{"formula": "MgV₂Se₄ (magnesium vanadium selenide)", "sg": "C2/m, monoclinic", "case": "(010) facet, 6.8-Å-thick slab", "xc": "DFT-r2SCAN", "IP [eV]": 5.20}